DFT results

Crystal & Symmetry & Method & Result \\
\hline
tetragonal Ni$_{15}$Zn$_{4}$Al & P4/mmm & DFT (r2SCAN) & V$_{zz}$ at the Al nucleus -0.17 ×10²¹ V/m²; EFG asymmetry parameter η at the Al site 0.00; absolute value of eQV_zz/h at the aluminum nucleus 0.619 MHz; maximum aluminum nuclear quadrupole resonance (NQR) frequency 0.186 MHz \\
Sb2OSe2 & Cmc21 & DFT (r2SCAN) & energy above the ground-state hull 125 meV/atom; atomization energy per atom 3.13 eV per atom; density ρ 5.79 g/cm3; SOC-corrected formation energy -0.523 eV per atom \\
tetragonal Fe$_{4}$Ni$_{15}$Cu & P4/mmm & DFT (r2SCAN) & shortest Fe–Ni bond length 2.45 Å; shortest Ni–Cu bond length 2.48 Å; Ni–Ni nearest-neighbor distance 2.48 Å \\
monoclinic NaMnFe$_{2}$(PO$_{4}$)$_{3}$ & C2/c & r2SCAN+U & V$_{zz}$ at the Na nucleus 1.72 ×10²¹ V/m²; EFG asymmetry parameter η at the Na site 0.25; absolute value of eQV_zz/h at the sodium nucleus 4.33 MHz; maximum sodium nuclear quadrupole resonance (NQR) frequency 2.19 MHz; V$_{zz}$ at the Mn nucleus -2.95 ×10²¹ V/m²; EFG asymmetry parameter η at the Mn site 0.82 \\
tetragonal MnNiRuZn & P4mm & DFT (r2SCAN) & logarithmic volume derivative of the magnetic moment 1.12; bulk modulus 176 GPa \\
monoclinic LiAg$_{5}$Cl$_{6}$ & C2/m & DFT (r2SCAN) & mean Bader charge on lithium atoms 0.92 e; mean Bader charge on silver atoms 0.62 e; mean Bader charge on chlorine atoms -0.67 e \\
Na2LiCuBr5 & Cmc21 & r2SCAN+U+rVV10 & energy above the ground-state hull 51 meV/atom; density ρ 3.92 g/cm3 \\
trigonal Rb$_{2}$Np(PO$_{4}$)$_{2}$ & P-3 & DFT (r2SCAN) & valence-band separation E$_{v1}$ − E$_{v2}$ within the VBM spin channel 0.00 eV \\
trigonal Ce$_{2}$ONCl & P3m1 & DFT (r2SCAN) & V$_{zz}$ at the O nucleus -0.085 ×10²¹ V/m²; EFG asymmetry parameter η at the O site 0.43; absolute value of eQV_zz/h at the oxygen nucleus 0.052 MHz; maximum oxygen nuclear quadrupole resonance (NQR) frequency 0.015 MHz; V$_{zz}$ at the N nucleus -0.73 ×10²¹ V/m²; EFG asymmetry parameter η at the N site 0.09 \\
Nb2Au & P4/nmm & DFT (r2SCAN) & niobium 4d density of states at the Fermi energy per eV per niobium atom 0.89; gold 5d density of states at the Fermi energy per eV per gold atom 0.10 \\
hexagonal K$_{5}$Hg$_{3}$F$_{12}$ & P-62m & DFT (r2SCAN) & electronic density of states N(E$_{F}$) with SO coupling 0.44 per eV per atom \\
monoclinic ThGeN & P2$_{1}$/m & DFT (r2SCAN) & average Bader volume of Th 20.6 Å³; average Bader volume of Ge 27.0 Å³; average Bader volume of N 13.7 Å³ \\
Mg2Zn & P6222 & DFT (r2SCAN) & mean atomic volume 19.5 Å^3/atom \\
orthorhombic Y$_{2}$FeSi$_{4}$ & Amm2 & DFT (r2SCAN) & logarithmic volume derivative of the magnetic moment 3.71; bulk modulus 80.1 GPa \\
cubic VCrMn$_{2}$ & Fm-3m & DFT (r2SCAN) & occupation n_3d per V atom 4.0; DOS-weighted average of E − E$_{F}$ over occupied V 3d states -1.92 eV; occupation n_3d per Cr atom 5.0; DOS-weighted average of E − E$_{F}$ over occupied Cr 3d states -2.75 eV; occupation n_3d per Mn atom 5.6; DOS-weighted average of E − E$_{F}$ over occupied Mn 3d states -3.07 eV \\
monoclinic K$_{2}$MoI$_{2}$Cl$_{4}$ & C2/m & r2SCAN+U+rVV10 & electron density-of-states effective mass 3.8 mₑ; effective DOS N$_{c}$ (T = 300 K) 1.9e+20 per cm³; CB1–CB2 separation within the CBM spin channel 1.13 eV; hole effective mass m$_{p}$* 3.2 mₑ; effective hole mass for density of states calculations 3.1 mₑ; 300 K effective density of valence-band states N$_{V}$ 1.4e+20 per cm³ \\